Compound & System & Functional & Remark & Adiabatic electron affinity [eV] \\
\hline
gaseous TaBr & name: tantalum monobromide & r²SCAN-D4//ωB97X-D3(BJ) & not checked against measurements; a ground state's spin is unsure & 1.39 \\